First-principles data

formula & system & method & largest I-Sn-I angle [degrees] \\
\hline
gaseous SnFI3⁺ & doublet, cation of: fluorotriiodotin & ωB97X-D3(BJ) & 122 \\